r2SCAN+rVV10 run on initially clean wurtzite ZnO(10-10) surface after adsorption of 6.0 H atoms per nm², 1.34 nm² surface cell finished: valence band maximum of the slab's upper half relative to vacuum = -6.65 eV, lowest unoccupied eigenvalue of the upper half of the slab, aligned to the vacuum level = -4.96 eV
ωB97M-V/C-PCM//B3LYP-D4 run on scission by aqueous OH⁻ of the Zr–N bond in a ZrF3-NH2 cluster modeling the oxidized surface of zirconium nitride, extra explicit H2O: 3, etchant: 1 mol/L, reaction type: hydrolysis (remark: this method missed its lab check; the metal has fewer neighbors than in many solids, so may react far more easily than its film; the metal may hold too few waters; ωB97M-V's barriers on metals are below measured ones) finished: ΔG‡(25 °C, largest rise from reactants or any earlier minimum) = 59.7 kJ/mol, log10 of the Eyring rate constant per bond (s⁻¹) at 25 °C and 1 M etchant = 2.3
r2SCAN meta-GGA run on amorphous In-Ga-Zn oxide (In:Ga:Zn = 10:1:1), O atom (bonded to 4 In; to 3 In without the defect; 3.98 Å from the defect) at an O vacancy with one H 3.6 Å away (charge -1; as H on metal; the missing O was bonded to 3 In and 1 Zn; the metals nearest to the vacant site are In at 1.7 Å, In at 2.0 Å, In at 2.3 Å, In at 3.5 Å and In at 3.9 Å) (remark: not checked against measurements; a learned potential made the glass; it may ionize in a larger cell; metals trap two of the electrons, and in HSE06 such forms are almost never as stable as charge +1; without the cell's charged background, about 0.2 eV higher per unit of positive charge; with the core hole its sign may differ) finished: ΔE_B(O 1s, initial state) with respect to the pristine-film O average = 0.02 eV, initial-state O 1s core-level binding energy shift relative to the same atom in the defect-free structure = 0.03 eV
r2SCAN molecular dynamics run on α-quartz SiO2(0001) bearing 9.7 geminal silanols/nm² in which 0.7 OH/nm² were exchanged for Cl, recoil ejection of SiCl(OH) from the surface, whole SiCl(OH) group kicked along the outward surface normal, 2 Si–O bonds to the surface, group's Si atom 1.60 Å below the topmost atom, 1.44 nm² cell, 0 K (remark: not checked against measurements) finished: outward translational energy of desorbed SiO(OH) (estimated, 21.83 eV recoil) = 0.03 eV, outward translational energy of desorbed SiO(OH)Cl (estimated, 24.57 eV recoil) = 5.40 eV
DD-r2SCAN run on 4H-SiC [P63mc, No. 186], vacancy-hydrogen pair (v_Si–H_i), Si_h site, net magnetic moment 2 μB at q = -1 and 1 μB at q = -2, not the lowest-energy form but a metastable one at q = -2 (remark: the spin is unsure; such values missed their lab check) finished: photon energy of vertical emission on electron capture at charge -1, if radiative = 0.64 eV, vertical photoionization energy for electron emission from charge state -2 = 1.41 eV, E_em^vert (h⁺ capture, initial q = -2) = 2.10 eV, vertical photoionization energy for hole emission from charge state -1 = 2.86 eV
HSE06 hybrid DFT run on β-Ga2O3 [C2/m, No. 12], calcium dopant on a gallium site (CaGa), charge 0, spin 1/2, on the Ga site with 6 O at a mean 2.00 Å, about C1 symmetry, nucleus: Ga with 6 O at 1.93 to 2.08 Å, 3.51 Å from the atom with the most spin (remark: the isotropic part lacks core polarization) finished: Fermi contact term for ⁶⁹Ga = -7.03 MHz, anisotropic part (A∥ − a_iso)/2 of the ⁶⁹Ga hyperfine interaction = 0.42 MHz
r2SCAN ΔSCF run on amorphous In-Ga-Zn oxide (In:Ga:Zn = 4:1:1), In atom (neighbours O at 2.10, 2.13, 2.14 and 2.15 Å; H at 1.85 Å; nearest metal In at 3.15 Å; 1.85 Å from the defect) at an O vacancy with one H 2.5 Å away (charge -1; as H on metal; the missing O was bonded to 4 In; the metals nearest to the vacant site are In at 1.9 Å, In at 2.0 Å, In at 2.0 Å, In at 2.4 Å and In at 3.7 Å) (remark: not checked against measurements; a learned potential made the glass; the structure isn't a minimum in HSE06; it may ionize in a larger cell; metals trap two of the electrons, and in HSE06 such forms are almost never as stable as charge +1; includes a lasting rearrangement of the glass; without the cell's charged background, about 0.2 eV higher per unit of positive charge) finished: In 3d chemical shift in binding energy, referenced to the average of all In sites in the defect-free film = -0.02 eV
one-shot HSE06 on r2SCAN+rVV10 orbitals and geometries run on vacuum-separated ZrO2 (211) slab containing 5 cation planes and constructed from the antipolar orthorhombic structure (space group Pbca), 4 O removed from each face of the 91 Å² slab cell with 2 F added for each one, indexed using cell edges of 10.1, 5.3 and 5.1 Å (remark: this method missed its lab check; the k-mesh can miss a band edge) finished: IE from the bulk valence band edge (two-face mean) = 9.03 eV
r2SCAN meta-GGA run on amorphous TiSi with one added Ga atom, largest-void insertion with ionic relaxation, mean of the per-site values (remark: this method missed its lab check; a learned potential made the glass; single hops understate the barrier to diffusion) finished: single-hop diffusion barrier, easiest hop = 0.99 eV, transition-state solution energy for the easiest hop, relative to bulk gallium = 1.60 eV
r2SCAN meta-GGA run on indium gallium oxide (amorphous, 1 In per 5 Ga), O atom (neighbours Ga at 1.85 Å (which has 4 O), Ga at 1.95 Å (5 O), In at 2.13 Å (3 O); 2.87 Å from the defect) at an O vacancy (charge +1; the missing O was bonded to 1 In and 2 Ga; nearest metals In at 2.1 Å, Ga at 2.2 Å, Ga at 2.4 Å, Ga at 2.8 Å and Ga at 2.8 Å) (remark: a learned potential made the glass; this form is never the stable one in HSE06) finished: local s spin magnetization inside the PAW sphere = 0.013 electrons, p-electron spin moment of the atom within its PAW sphere = 0.067 electrons
optB88-vdW//rev-vdW-DF2 run on reaction ZrBr4* + AlH3* → AlH3Br* + ZrBr3* on Al-terminated D023-ZrAl3(110) (remark: this method puts whole depositions too far uphill) finished: reaction energy for separately adsorbed reactants and products = 0.71 eV
CCSD(T)//ωB97X-D3(BJ) run on protolytic elimination of CH4 from SiH2(CH3)2 + H2 to form SiH3CH3 in the gas phase (remark: the same calculation in ωB97M-V missed its lab check on activation energies) finished: activation enthalpy at 298 K relative to the separated reactants on the singlet surface = 306.9 kJ/mol
r2SCAN meta-GGA run on PtAl2 intermetallic [Fm-3m, No. 225], chromium dopant on a platinum site (CrPt) finished: partial charge on chromium from Bader analysis = -1.19 e, Cr site moment, m(Cr) = 3.54 μB, V_rel = 4.7 Å3, closest Cr-Al contact = 2.62 Å
harmonic transition-state theory on optB88-vdW//rev-vdW-DF2 run on bond-breaking step that turns adsorbed CH3CCHC into adsorbed CH2CCHC plus hydrogen adatom on Al/Ru-terminated RuAl(110) (remark: the same calculation in rev-vdW-DF2 missed its lab check on barriers) finished: log10 of the rate constant of the forward reaction in s⁻¹ at 200 °C = 9.1, log10 of the rate constant of the forward reaction in s⁻¹ at 300 °C = 9.7, log10 of the rate constant of the forward reaction in s⁻¹ at 400 °C = 10.1, log₁₀(k_−1/s⁻¹), reverse step, per site with θ = 1 for each reacting adsorbate, T = 300 °C = 8.2
r2SCAN+rVV10//rev-vdW-DF2 run on adsorbed O2 on Me-amd-precovered (1.9 nm⁻²) Ru(0001), 1.59 nm² cell, Me-amd: N,N'-dimethylacetamidinate (remark: the same calculation in rev-vdW-DF2 missed its lab check on clean surfaces; an adsorbed state may be short-lived; only a state on top of the layer, and a chemisorbed one may have been missed) finished: adsorption energy E_ads (negative = bound) = -0.31 eV
rev-vdW-DF2 run on CHCHCHCHCHCH(ads) → CHCHCHCHCCH(ads) + H(ads) on the W(110) surface (remark: this method missed its lab check) finished: forward activation barrier from the adsorbed reactant = 0.14 eV
r2SCAN meta-GGA run on gallium zinc oxide (amorphous, 1 Ga per 1 Zn), O atom (bonded to 2 Ga and 1 Zn at 1.82 to 1.95 Å) (the higher in coupling of 2 such), quenched sample no. 6, free of defects (remark: such values missed their lab check; a learned potential made the glass) finished: nuclear quadrupole coupling constant C_Q of ¹⁷O = 6.36 MHz, electric-field-gradient (EFG) asymmetry η = 0.14
binary-encounter-Bethe (BEB) theory on Hartree-Fock orbitals with an ωB97M-V threshold run on gaseous MoCl4I, name: tetrachloroiodomolybdenum (remark: not checked against measurements; its ionization threshold is unsure) finished: total cross section for ionization by electron impact at 10 eV = 0.0489 Å²
HSE06 on r2SCAN geometries run on amorphous phase of In-Ga-Zn-O with 5:1:3 cation stoichiometry, O atom (bonded to 4 In; to 3 In without the defect; 3.60 Å from the defect) at interstitial H (charge +1; as a hydroxyl; nearest metals In at 2.6 Å, In at 2.6 Å, In at 2.7 Å, In at 2.7 Å and In at 2.8 Å) (remark: such values missed their lab check; a learned potential made the glass) finished: nuclear quadrupole coupling constant C_Q of ¹⁷O = 2.92 MHz
r2SCAN meta-GGA run on the Σ3 (110) twist grain boundary in bcc Mo, pulled along its normal at 0 K with the lateral lattice held, 39-site bicrystal 2.7 Å across at its narrowest with boundaries 15 Å apart, 450 eV cutoff, strain counted from the clean bicrystal's length, tension positive (remark: not fully relaxed) finished: normal stress at 19.5% elongation = 26.5 GPa, normal stress at 21% elongation = 27.0 GPa
r2SCAN meta-GGA run on H_i in the interfacial region of SiO2 on Si(110), within amorphous SiO2, 1.3 Å off interface 1, attached to 2 Si in charge state q = +1, to 1 Si in charge state q = -1 (remark: one site in one model; a metastable level in HSE06; its rebonding leaves an atom further out short of a bond; the same calculation in HSE06 missed its lab check) finished: E_t − E_v (0/-1), Si = 0.41 eV
HSE06 on r2SCAN geometries run on amorphous phase of In-Ga-Zn-O with 5:1:6 cation stoichiometry, O atom (bonded to 1 In, 1 Ga and 2 Zn; 3.08 Å from the defect) at an O vacancy with one H 2.7 Å away (charge -1; as H on metal; the missing O was bonded to 1 In and 3 Zn; the metals nearest to the vacant site are Zn at 1.6 Å, Zn at 1.8 Å, In at 2.0 Å, Zn at 2.2 Å and Zn at 3.1 Å) (remark: such values missed their lab check; a learned potential made the glass; it may ionize in a larger cell; metals trap two of the electrons, and in HSE06 such forms are almost never as stable as charge +1) finished: nuclear quadrupole coupling constant C_Q of ¹⁷O = -3.91 MHz
HSE06 hybrid DFT run on O vacancy with added 2 H near the interface of SiO2 on the polar faces of 4H-SiC, 3.1 Å into the amorphous SiO2 from interface 1, the Si face (0001) of 4H-SiC against SiO2 (remark: one site in one model; a metastable level; the passivant doesn't stay bonded at the defect; this method missed its lab check) finished: (+4/+3) charge transition level above the VBM of 4H-SiC = 0.21 eV
HSE06 on r2SCAN geometries run on gallium zinc oxide (amorphous, 5 Ga per 1 Zn), Ga atom (neighbours O at 1.80, 1.81 and 1.82 Å; H at 1.66 Å; nearest metal Ga at 3.06 Å; 1.66 Å from the defect) at an O vacancy holding one H (charge +1; as H on metal; the missing O was bonded to 3 Ga and 1 Zn; nearest metals Ga at 1.7 Å, Ga at 2.1 Å, Ga at 2.3 Å, Zn at 2.8 Å and Ga at 3.5 Å) (remark: such values missed their lab check; a learned potential made the glass) finished: ⁷¹Ga quadrupole coupling C_Q (eQV_zz/h) = 15.7 MHz, electric-field-gradient (EFG) asymmetry η = 0.56